Calculated properties

GFN1-xTB (tight binding) predicts that orthorhombic InB$_7$P$_8$ (Pmm2) has a volume per atom of 17.0 Å³/atom.